Simulation summary

r2SCAN+rVV10 gives an m-ZrO₂ (100) slab in vacuum (P21/c, 6 cation layers) (NH substituted for O on both faces, 2 per face per 28 Å² cell) (remark: not checked against measurements) a tensile surface stress along the 5.23 Å in-plane lattice vector (compression negative) of -0.79 N/m, a surface stress in the in-plane direction orthogonal to the 5.23 Å edge of the surface cell (positive values tensile) of -1.40 N/m and a magnitude of the surface shear stress along the 5.23 Å cell edge of 0.76 N/m.